Computed values

formula & symmetry & method & result \\
\hline
VRhPt14 & P4/mmm & r²SCAN & average atomic basin volume of vanadium from Bader analysis 9.0 Å³; average atomic basin volume of rhodium from Bader analysis 13.2 Å³; average atomic basin volume of platinum from Bader analysis 15.6 Å³ \\
BaPdN & P4_2/mmc, No. 131 & r²SCAN & average atomic basin volume of barium from Bader analysis 24.9 Å³; average atomic basin volume of palladium from Bader analysis 24.5 Å³; average atomic basin volume of nitrogen from Bader analysis 13.5 Å³ \\
orthorhombic MoTe2 & - & r2SCAN+rVV10 & average atomic basin volume of molybdenum from Bader analysis 15.4 Å³; average atomic basin volume of tellurium from Bader analysis 31.3 Å³ \\
RbHgSbCl6 & P312, No. 149 & r2SCAN+rVV10 & average atomic basin volume of rubidium from Bader analysis 29.2 Å³; average atomic basin volume of mercury from Bader analysis 19.9 Å³; average atomic basin volume of antimony from Bader analysis 18.8 Å³; average atomic basin volume of chlorine from Bader analysis 34.5 Å³ \\
CaMnOS & Pnma, No. 62 & r²SCAN & average atomic basin volume of calcium from Bader analysis 12.9 Å³; average atomic basin volume of manganese from Bader analysis 13.1 Å³; average atomic basin volume of oxygen from Bader analysis 16.2 Å³; average atomic basin volume of sulfur from Bader analysis 30.2 Å³ \\
C9H4ClNO4 & P2_1/c, No. 14 & r2SCAN+rVV10 & average atomic basin volume of carbon from Bader analysis 9.3 Å³; average atomic basin volume of hydrogen from Bader analysis 6.6 Å³; average atomic basin volume of oxygen from Bader analysis 16.4 Å³; average atomic basin volume of nitrogen from Bader analysis 7.0 Å³; average atomic basin volume of chlorine from Bader analysis 27.5 Å³ \\
HfNb6Sn6 & P6/mmm, No. 191 & r²SCAN & average atomic basin volume of hafnium from Bader analysis 18.2 Å³; average atomic basin volume of niobium from Bader analysis 16.9 Å³; average atomic basin volume of tin from Bader analysis 25.4 Å³ \\
La2Sc3In4 & P2_1/c, No. 14 & r²SCAN & average atomic basin volume of lanthanum from Bader analysis 25.9 Å³; average atomic basin volume of scandium from Bader analysis 14.5 Å³; average atomic basin volume of indium from Bader analysis 38.2 Å³ \\
Sc3Ru2Ge & P4/mmm, No. 123 & r²SCAN & average atomic basin volume of scandium from Bader analysis 10.4 Å³; average atomic basin volume of ruthenium from Bader analysis 23.6 Å³; average atomic basin volume of germanium from Bader analysis 23.5 Å³ \\
UFeGa & P-62m, No. 189 & r²SCAN & average atomic basin volume of uranium from Bader analysis 20.9 Å³; average atomic basin volume of iron from Bader analysis 14.8 Å³; average atomic basin volume of gallium from Bader analysis 16.0 Å³ \\
CaPtIn6 & P4/mmm, No. 123 & r²SCAN & average atomic basin volume of calcium from Bader analysis 17.3 Å³; average atomic basin volume of platinum from Bader analysis 25.6 Å³; average atomic basin volume of indium from Bader analysis 26.6 Å³ \\
Co3GaSn5 & C2/m, No. 12 & r²SCAN & average atomic basin volume of cobalt from Bader analysis 15.0 Å³; average atomic basin volume of gallium from Bader analysis 19.0 Å³; average atomic basin volume of tin from Bader analysis 24.3 Å³ \\